Calculated properties

ordered AlSb0.25As0.75 (space group P3m1)
functional: DFT (LDA)
formation enthalpy: -0.39 eV atom⁻¹